{"compound": "NdPt₄In", "space_group": "F-43m", "method": "DFT-r2SCAN", "remark": "metallic, and in good metals electrons carry most of the heat", "ratio of bulk modulus to shear modulus": 3.18, "longitudinal sound velocity vL [km/s]": 3.96, "transverse speed of sound [km/s]": 1.86, "Debye sound velocity vD [km/s]": 2.10, "characteristic Debye temperature Θ [K]": 235, "κph,min [W/m-K]": 0.61}
{"compound": "ordered Ta₂In₀.₅Al₀.₅C", "space_group": "P-6m2", "method": "DFT-r2SCAN", "remark": "metallic, and in good metals electrons carry most of the heat", "ratio of bulk modulus to shear modulus": 1.68, "longitudinal sound velocity vL [km/s]": 5.36, "transverse speed of sound [km/s]": 3.09, "Debye sound velocity vD [km/s]": 3.43, "characteristic Debye temperature Θ [K]": 415, "κph,min [W/m-K]": 1.1}
{"compound": "Fe2IrPt9", "space_group": "P4/mmm", "method": "DFT-r2SCAN", "remark": "metallic, and in good metals electrons carry most of the heat", "ratio of bulk modulus to shear modulus": 2.86, "longitudinal sound velocity vL [km/s]": 4.46, "transverse speed of sound [km/s]": 2.18, "Debye sound velocity vD [km/s]": 2.45, "characteristic Debye temperature Θ [K]": 297, "κph,min [W/m-K]": 0.81}
{"compound": "ScZr₃Fe₈", "space_group": "R3m", "method": "DFT-r2SCAN", "remark": "metallic, and in good metals electrons carry most of the heat", "ratio of bulk modulus to shear modulus": 1.62, "longitudinal sound velocity vL [km/s]": 5.82, "transverse speed of sound [km/s]": 3.38, "Debye sound velocity vD [km/s]": 3.76, "characteristic Debye temperature Θ [K]": 455, "κph,min [W/m-K]": 1.2}